Calculated properties

We ran RPBE//rev-vdW-DF2 on the reaction BH3* + F* → BH2* + HF* on the Pt(111) surface (remark: only an estimate, as no saddle converged; the top lies below the separated reactants or products) and found that its ΔE‡ from the separately adsorbed reactants is -0.17 eV.
We ran optB88-vdW//rev-vdW-DF2 on the surface reaction MoF6(ads) + SiCl3(ads) → MoF5(ads) + SiCl3F(ads) on Si-terminated Mo5Si3(110) (remark: the same calculation in rev-vdW-DF2 missed its lab check; further bonds break past the saddle) and found that its ΔE‡ from the separately adsorbed reactants is 1.53 eV.
When the reaction Ru(C2H5)Cp(CO)2* + O* → Ru(C2H5)(CO)2* + cyclo[CH(O)CHCHCHCH]* on Ru(0001) precovered with 7.5 O per nm² (surface cell area 1.59 nm²) is calculated with r2SCAN+rVV10//rev-vdW-DF2 (remark: the same calculation in rev-vdW-DF2 missed its lab check on clean surfaces' barriers; an adsorbed state may be short-lived; the barrier may be far too high, as the path may not begin at the reactant's lowest pose; the barrier may be too low, as DFT didn't follow the whole path; DFT didn't follow the whole path), the ΔE‡ from the separately adsorbed reactants is 3.09 eV.
We ran RPBE//rev-vdW-DF2 on the reaction HI* + O* → OH* + I* on Al/Cu-terminated η2-CuAl(001) (axes b < c < a) and found that its ΔE‡ from the separately adsorbed reactants is 0.36 eV.